Simulation summary

With DD-PBE0 on HSE06 geometries, we obtain for interstitial Cu in α-quartz SiO2 [P3221] (charge 0, spin 1/2, about C2 symmetry) (remark: this charge is never the stable one) a spin population summed over all Cu atoms of 0.35 electrons, a spin population summed over all O atoms of 0.43 electrons and a spin population summed over all Si atoms of 0.21 electrons.